{"formula": "Cu2Sb-type manganese aluminum germanide", "case": "external pressure of 20 GPa", "xc": "HSEsol", "magnetic moment [μB/atom]": 0.79, "experiment": "MnAlGe (Cu2Sb type, P4/nmm) at ambient pressure: saturation moment per atom 0.567 μB"}
{"formula": "YErC4", "sg": "Cmmm", "case": "on the lattice of LaYC4", "xc": "GGA-PBEsol", "magnetic moment [μB/atom]": 0.39}
{"formula": "L12 MnNi3", "sg": "Pm-3m", "case": "+2% uniaxial strain along [110]", "xc": "LDA (VWN)", "magnetic moment [μB/atom]": 1.11, "experiment": "unstrained MnNi3 (Cu3Au type (L1_2), Pm-3m): saturation moment per atom 1.02 μB"}
{"formula": "WTi2O6", "sg": "No. 5", "xc": "MS-B86bl", "magnetic moment [μB/atom]": 0.21}
{"formula": "Mn8N", "sg": "No. 225", "xc": "r2SCAN+SOC", "magnetic moment [μB/atom]": 3.21}
{"formula": "MgMn3STe3", "sg": "Amm2", "xc": "WC", "remark": "not the ground state", "magnetic moment [μB/atom]": 1.88}
{"formula": "MnPd2PtO6", "sg": "No. 65", "case": "+1.5% (001) biaxial strain, out-of-plane dimension fixed", "xc": "WC", "magnetic moment [μB/atom]": 0.43}
{"formula": "Mn2BiS", "sg": "R-3m", "xc": "GGA-PBEsol", "magnetic moment [μB/atom]": 1.66}
{"formula": "CrAu4", "sg": "No. 12", "case": "+4.5% equibiaxial strain in (001)", "xc": "PBEsol+SOC", "magnetic moment [μB/atom]": 0.00}
{"formula": "Co3Al2", "sg": "R-3m", "xc": "r2SCAN+rVV10", "magnetic moment [μB/atom]": 0.70}
{"formula": "CoPdCu2In", "sg": "No. 156", "case": "in the unit cell of CoPdAu2In", "xc": "SCAN", "magnetic moment [μB/atom]": 0.41}
{"formula": "LuScTi4Co6", "sg": "No. 139", "xc": "WC", "magnetic moment [μB/atom]": 0.28}